{"compound": "free-standing (112) slab of tetragonal (P42/nmc) HfO2 with 16 cation layers", "system": "indexing cell: 3.6 × 3.6 × 5.2 Å, adsorbates: none, symmetry: constrained", "method": "r2SCAN on r2SCAN+rVV10 geometries", "remark": "not checked against measurements", "E(parent bulk) − E(monoclinic P21/c bulk) [meV per cation]": 147.5}
{"compound": "amorphous-phase InGaZnO4", "system": "O atom (bonded to 1 In and 2 Ga; 2.58 Å from the defect) at interstitial H (charge +1; as a hydroxyl; nearest metals Ga at 2.4 Å, Ga at 2.7 Å, Zn at 2.7 Å, Ga at 2.8 Å and Ga at 3.2 Å)", "method": "r2SCAN", "remark": "such values missed their lab check; a learned potential made the glass; includes a lasting rearrangement of the glass", "C_Q (e²qQ/h) of ¹⁷O [MHz]": 4.86, "quadrupolar asymmetry": 0.12}
{"compound": "methylated a-SiO2 slab modeling SiOCH, bearing 2.8 Si-CH3 groups and 1.4 OH groups per nm²", "system": "reaction O-H* + Si2H6 → O-SiH3* + SiH4, 1.45 nm² surface unit cell, gas-phase pressure of 10 Pa", "method": "transition-state theory on r2SCAN+rVV10", "remark": "this method missed its lab check on sticking probabilities; one patch of a glass that a learned potential made; the slab may have a lower form; with estimated vibrations", "log10(ν / s⁻¹) of the reaction out of the adsorbed state at 250 °C": 11.6, "lg(k/s⁻¹) for the reaction starting from the adsorbed state, 250 °C": -4.8}
{"compound": "c-silicon", "system": "substitutional W atom, spin state with total moment 2 μB for defect charge 0 and 1 μB for defect charge -1", "method": "HISS", "remark": "such values missed their lab check", "Franck–Condon energy E_FC in final charge state 0, from the ground-state geometry of initial charge state -1 [eV]": 0.06, "Huang–Rhys factor in charge state 0, starting from the geometry of charge state -1": 1.6, "effective mode energy in charge state 0, one-dimensional 0/-1 configuration coordinate [meV]": 36, "Franck–Condon energy E_FC in final charge state -1, from the ground-state geometry of initial charge state 0 [eV]": 0.06, "Huang–Rhys factor in charge state -1, starting from the geometry of charge state 0": 1.5, "effective mode energy in charge state -1, one-dimensional 0/-1 configuration coordinate [meV]": 37}
{"compound": "O–H bond scission in adsorbed OH on Ru(0001) with an O precoverage of 11.8 × 10^14 cm⁻²", "system": "slab area 1.02 × 10⁻¹⁴ cm² per cell", "method": "rev-vdW-DF2", "remark": "this method missed its lab check on clean surfaces' barriers; the layer rearranges into a higher form than its reference, and a lower one may exist", "E_TS − E_IS, with the adsorbed reactant as initial state [eV]": 1.37, "activation energy of the reverse reaction from the separately adsorbed products [eV]": 0.98, "ΔΔE_TS (covered − clean, each vs. gas phase) [eV]": 1.01}